Calculations on InGaZnO4 (R3m) with Ca on 6.25% of the Zn sites (7.7×10²⁰ cm⁻³) (crystal with Ga and Zn in separate layers, periodic array of neutral dopants, at the undoped r2SCAN lattice, no spin-orbit coupling) with r2SCAN meta-GGA (remark: not checked against measurements) yield a zone-folding-corrected conduction-band group velocity relative to the undoped band's, at the Fermi level that one electron per dopant would give of 0.99, a spectral weight of the unfolded conduction band at the level corresponding to one electron per dopant of 98 %, a relative Ca weight in conduction-band states at the one-electron-per-dopant filling level of 0.2 % and a projection of the pristine host conduction band onto the atom the dopant replaces, at the Fermi energy assuming one electron per dopant of 0.5 %.
Calculations on the reaction N(surface) + O2(g) → 2 O(surface) + 1/2 N2(g) on formerly bare TiN(100) after exchanging 8.4 N per nm² for O at 2 O per N (in-plane supercell area: 0.71 nm2) with RPBE//r²SCAN+rVV10 (remark: not checked against measurements; a rebuilt layer, which a real surface needn't reach) yield a mean reaction energy between zero coverage and this coverage of -5.85 eV.
With PBE0-D3(BJ)//ωB97X-D3(BJ), we obtain for the gas-phase reaction of Co(CO)₃ with Si₂H₆ giving the oxidative-addition product Co(SiH₃)₂(CO)₃ (remark: the same calculation in ωB97M-V missed its lab check on activation energies) a ΔH‡(298 K) relative to separated reactants on the doublet surface of -28.7 kJ mol⁻¹.
With transition-state theory on optB88-vdW//r²SCAN+rVV10 (no better than guessing on published processes), we obtain for the initial uptake of tetrakis(dimethylamido)zirconium after the inhibitor aniline (100 Pa; a full layer wherever it stays) on clean W(110) compared with amorphous SiO₂ with an OH density of 4.1 nm⁻² (p_precursor = 10 Pa) (remark: r2SCAN+rVV10 missed its lab check on sticking probabilities; first steps on ideal surfaces, not a film's selectivity; one patch of a glass that a learned potential made; the slab has a lower form; this approach missed its lab check on selectivity; uptake on SiO2 may be too high; uptake on W(110) is rough) a log10 of the uptake rate ratio of W(110) to SiO₂ at 150 °C of -4.1, a log10 of the uptake rate ratio of W(110) to SiO₂ at 250 °C of -5.5 and a log10 of the uptake rate ratio of W(110) to SiO₂ at 350 °C of -6.3.
Calculations on the gas-phase ion-pair formation e⁻ + [TaF5]2 → TaF5⁺ + TaF5⁻ + e⁻ with r²SCAN-D4//ωB97X-D3(BJ) (remark: not checked against measurements) yield a thermochemical reaction threshold ΔE(0 K) of 13.42 eV.
Calculations on a surface Co atom (bonded to H and 7 Si; 0.5 Å below the adsorbate-free surface's top heavy atom) beside reacted HI (split into I (on Co and Si) and H (on Co)) on bare CoSi2(111), ending in a Si-Co-Si trilayer (coverage 0.91 per nm²) with RPBE ΔSCF on r²SCAN+rVV10 geometries (remark: its lab check passed, but had no case like this; other products may be lower) yield a Co 2p3/2 core-level shift with respect to the substrate line of -0.05 eV.
With HSE06 hybrid DFT, we obtain for w-Al₀.₇₅Sc₀.₂₅N with mutually compensating cation and nitrogen vacancies (2.08% and 2.08% of the respective sublattices) (relaxed lattice parameters and positions (zero stress), one Al₃₅Sc₁₂N₄₇ SQS, no configurational averaging) (remark: the same calculation in r2SCAN+rVV10 missed its lab check) a thickness coupling coefficient kt² of 20.8 %.
Calculations on the gas-phase dissociative ionization e⁻ + PMe2(iPr) → PMe2⁺ + iPr + 2 e⁻ with ωB97M-V//ωB97X-D3(BJ) (remark: not checked against measurements) yield a thermochemical reaction threshold ΔE(0 K) of 10.69 eV.